* cadmium thiogallate (CdGa$_2$S$_4$), at 6 GPa: PBEsol elastic Debye temperature θ$_D$ 294.5 K [measured: CdGa2S4 (phase not stated) at ambient pressure: Debye temperature 373 K (80 K, calorimetric, effective value from heat capacity at the stated temperature)]
* L10 AuCu, at 9 GPa: PBEsol elastic Debye temperature θ$_D$ 240.3 K
* TiWC (P3m1): PBEsol elastic Debye temperature θ$_D$ 485.9 K
* zinc blende SnGe, -0.8% biaxial strain in the (001) plane: GFN1-xTB (tight binding) strain energy per atom 0.783 meV per atom, average in-plane stress (σ$_{xx}$ + σ$_{yy}$)/2 (tensile > 0) -0.569 GPa